Calculated properties

| crystal | case | functional | remark | Gibbs energy of the product complex relative to the separated reactants (25 °C) [kJ/mol] |
|---|---|---|---|---|
| H₂SO₄-promoted Si–O hydrolysis in water of Si(CH₃)(OH)₂-OSiH₃ (a cluster model of low-k organosilicate glass) | reactants plus 3 explicit H2O, preformed etchant complex conc. 1 M, associative mechanism | ωB97M-V/C-PCM//B3LYP-D4 | this method missed its lab check | 24.3 |
| cleavage of the Si–Sn bond by aqueous HF₂⁻ in the SiH₃-SnH₃ cluster model of SiGeSn | extra explicit waters: 3, etchant: 1 M, mechanism: associative | LC-ωPBE-D3(BJ)/SMD//B3LYP-D4 | this method missed its lab check | -44.6 |
| aqueous reaction of HF with Ge(OH)₃-NHGe(OH)₃ (a model cluster for the oxidised surface of germanium nitride) that breaks the Ge–N bond | extra explicit waters: 3, etchant: 1 M, mechanism: associative | ωB97M-V/C-PCM//B3LYP-D4 | this method missed its lab check | -4.1 |
| cleavage of the Si–Sn bond by aqueous OH⁻ in the SiH₃-SnH₃ cluster model of SiGeSn | extra explicit waters: 3, etchant: 1 M, mechanism: associative | ωB97M-V/SMD//B3LYP-D4 | this method missed its lab check; a structure keeps a stray imaginary mode | -61.0 |
| Ge–Ge bond rupture on H₂F₃⁻ attack in aqueous medium (germanium represented by the cluster Ge(GeH₃)(OH)₂–GeH₃) | extra explicit waters: 3, etchant: 1 M, mechanism: associative | PBE0-D3(BJ)/SMD//B3LYP-D4 | this method missed its lab check | 12.6 |
| the aqueous cleavage of the Si-O bond of Si(OSiH3)F2-OSiH3 (a cluster model of SiO2) by water (helped by H2PO4⁻) | 3 further explicit waters, etchant at 1 mol/L, associative path | ωB97M-V/C-PCM//B3LYP-D4 | this method missed its lab check | 24.5 |
| OH⁻ attack on Si(OSiH₃)₃–H (molecular model of native silicon oxide) in water with rupture of the Si–H bond | extra explicit waters: 3, etchant: 1 M, mechanism: associative | ωB97M-V/C-PCM//B3LYP-D4 | this method missed its lab check | -106.6 |
| aqueous-phase acidic hydrolysis of the silicon–nitrogen bond by H₃O⁺ in silicon nitride modeled as the Si(NH₂)₂F-NHSiH₃ cluster | no further explicit waters, etchant at 1 mol/L, associative path | PBE0-D3(BJ)/SMD//B3LYP-D4 | this method missed its lab check; with so few waters the separated reactants lie too high, so the etchant seems too reactive | -94.2 |
| wet-chemical scission of the hafnium silicate model compound Hf(OH)₃–OSi(OH)₃ at its Hf–O linkage by HF combined with H₃O⁺ in aqueous medium | reactants plus 3 explicit H2O, preformed etchant complex conc. 1 M, incoming group attaches to the metal first | ωB97M-V/SMD//B3LYP-D4 | this method missed its lab check; includes the metal's uptake of water; the metal may hold too few waters; forms with a further bridge, which can be much lower, were left out | -103.4 |
| the aqueous cleavage of the Si-O bond of Si(OH)3-OAl(OH)2(H2O) (a cluster model of a silicate of Al) by H3PO4 | 3 further explicit waters, etchant at 1 mol/L, associative path | ωB97M-V/C-PCM//B3LYP-D4 | this method missed its lab check; includes the metal's uptake of water; the metal may hold too few waters; forms with a further bridge, which can be much lower, were left out | -0.9 |
| the aqueous cleavage of the Si-N bond of Si(OH)3-NHSi(OH)3 (a cluster model of silicon nitride) by water | 3 further explicit waters, in pure water, associative path | ωB97M-V/SMD//B3LYP-D4 | this method missed its lab check | -26.7 |
| Si nitride Si-N scission by H₃PO₄ (SiF₃-NH₂ cluster, aqueous phase) | extra explicit waters: 3, etchant: 1 M, mechanism: associative | ωB97M-V/C-PCM//B3LYP-D4 | this method missed its lab check | -77.5 |
| the aqueous cleavage of the Si-O bond of Si(OH)3-OSn(OH)3 (a cluster model of a silicate of Sn) by acid hydrolysis with H3O⁺ | 3 further explicit waters, etchant at 1 mol/L, associative path | LC-ωPBE-D3(BJ)/SMD//B3LYP-D4 | this method missed its lab check; includes the metal's uptake of water; the metal may hold too few waters; forms with a further bridge, which can be much lower, were left out | -17.6 |
| the aqueous cleavage of the Si-N bond of Si(NHSiH3)(NH2)2-NHSiH3 (a cluster model of silicon nitride) by H3PO4 | 3 further explicit waters, etchant at 1 mol/L, associative path | r²SCAN-D4/SMD//B3LYP-D4 | this method missed its lab check | -54.7 |
| aqueous-phase scission of the germanium–oxygen bond in GeCl₃-OGeH₃ (a molecular model for GeO₂) by H₃PO₄ | extra explicit waters: 3, etchant: 1 M, mechanism: associative | LC-ωPBE-D3(BJ)/SMD//B3LYP-D4 | this method missed its lab check | 32.3 |
| aqueous cleavage of the Si-O bond of Si(OSi(OH)3)(OH)2-OSi(OH)3 (a cluster model of SiO2) by HF with H3O⁺ | reactants plus 3 explicit H2O, preformed etchant complex conc. 1 M, associative mechanism | PBE0-D3(BJ)/SMD//B3LYP-D4 | this method missed its lab check | -1.7 |